First-principles data

RbMg4PAs2 (P4/mmm)
functional: LDA
formation energy: -0.67 eV/atom

In6O (R-3m)
functional: LDA
remark: doubtful: it includes the strain energy of another functional's geometry
formation energy: -0.18 eV/atom

BeSc2SiN4 (I-42m)
functional: LDA
remark: doubtful: it includes the strain energy of another functional's geometry
formation energy: -1.48 eV/atom

SnSb3 (Pmm2)
functional: revTPSS
remark: doubtful: it relaxed to a cell whose proportions differ from the given one's by over 8%
formation energy: -0.01 eV/atom

Nb4CrB6 (Cmmm)
functional: PET-OMat-S (machine-learned potential)
formation energy: -0.62 eV/atom

Cd2HgSeTe2 (Imm2)
functional: r²SCAN
formation energy: -0.33 eV/atom

Tl2NiH4 (I4/mmm)
functional: r²SCAN
formation energy: 0.22 eV/atom

Ti5WRu4 (P4/mmm)
functional: r2SCAN+SOC
formation energy: -0.66 eV/atom

Y3As2Bi (P-3m1), P3m1-ordered, unlike-pair fraction 17%
functional: MACE-MPA-0 (machine-learned potential)
formation energy: -1.32 eV/atom

ZrSnSSe3 (Cm)
functional: HSE06+D3(BJ)
formation energy: -0.98 eV/atom

Zr4Pt4SiGe3 (Pm)
functional: HSE
formation energy: -1.22 eV/atom

HfSn2SSe5 (P3m1)
functional: BEEF-vdW
remark: doubtful: it includes the strain energy of another functional's geometry
formation energy: -0.69 eV/atom

Cd7PbS7Se (R3m)
functional: HSE
remark: doubtful: it includes the strain energy of another functional's geometry
formation energy: -0.68 eV/atom

Rb2CdPbTe4 (P42/mcm)
functional: r²SCAN
formation energy: -0.69 eV/atom

Bi5CN4 (I4/m)
functional: WC
remark: doubtful: it includes the strain energy of another functional's geometry
formation energy: 0.75 eV/atom

Cs2PbClI3 (Immm)
functional: r²SCAN
formation energy: -1.60 eV/atom

Mg4Pb (P-3m1)
functional: HSE
remark: doubtful: it includes the strain energy of another functional's geometry
formation energy: 0.00 eV/atom

TlRuCrO6 (P-31c)
functional: r²SCAN
formation energy: -1.33 eV/atom

Zr2Pd2InP (I-42d)
functional: r²SCAN
formation energy: -0.79 eV/atom

NaLiRu2S6 (C2)
functional: GGA-PBEsol
formation energy: -0.55 eV/atom

CsCdCoH6 (P312)
functional: GGA-PBEsol
formation energy: -0.14 eV/atom

InSbSeTe2 (R-3m), R-3m-ordered, unlike-pair fraction 0%
functional: PET-OMat-S (machine-learned potential)
remark: doubtful: it includes the strain energy of another functional's geometry
formation energy: -0.24 eV/atom

TiSn2 (Fddd)
functional: GGA-PBEsol
formation energy: -0.32 eV/atom

Ti2NiAl2 (R3m)
functional: SevenNet-0 (machine-learned potential)
formation energy: -0.28 eV/atom